{"formula": "ZrTa4Mn5", "sg": "P4/mmm, tetragonal", "xc": "r2SCAN", "ρ × λ (worst axis) [×10⁻¹⁶ Ω m²]": 21.6}
{"formula": "LaPdSn3", "sg": "I4mm", "xc": "r2SCAN", "ρ × λ (worst axis) [×10⁻¹⁶ Ω m²]": 57.3}
{"formula": "Ca13Ga14", "sg": "C2/m, monoclinic", "xc": "r2SCAN", "ρ × λ (worst axis) [×10⁻¹⁶ Ω m²]": 72.1}
{"formula": "Y6SiTe5", "sg": "C2/m, monoclinic", "xc": "r2SCAN+rVV10", "ρ × λ (worst axis) [×10⁻¹⁶ Ω m²]": 26.3}
{"formula": "CaAg7Ga5", "sg": "Imm2, orthorhombic", "xc": "r2SCAN", "ρ × λ (worst axis) [×10⁻¹⁶ Ω m²]": 26.6}
{"formula": "La6Zn7", "sg": "R-3m, rhombohedral", "xc": "r2SCAN", "ρ × λ (worst axis) [×10⁻¹⁶ Ω m²]": 18.4}
{"formula": "Ti2Ge", "sg": "P4/nmm, tetragonal", "xc": "r2SCAN", "ρ × λ (worst axis) [×10⁻¹⁶ Ω m²]": 27.5}
{"formula": "La3IrPt2", "sg": "C2/m", "xc": "r2SCAN", "ρ × λ (worst axis) [×10⁻¹⁶ Ω m²]": 24.1}
{"formula": "La3Ga2Ge2", "sg": "C2/m, monoclinic", "xc": "r2SCAN", "ρ × λ (worst axis) [×10⁻¹⁶ Ω m²]": 29.8}
{"formula": "Zr2ZnSi", "sg": "Amm2", "xc": "r2SCAN", "ρ × λ (worst axis) [×10⁻¹⁶ Ω m²]": 22.8}
{"formula": "Pu4Sb2AsN2", "sg": "C2/m", "xc": "r2SCAN", "ρ × λ (worst axis) [×10⁻¹⁶ Ω m²]": 498}
{"formula": "U2Ti3Si4", "sg": "P21/c, monoclinic", "xc": "r2SCAN", "ρ × λ (worst axis) [×10⁻¹⁶ Ω m²]": 40.9, "current spin polarisation P [%]": 9}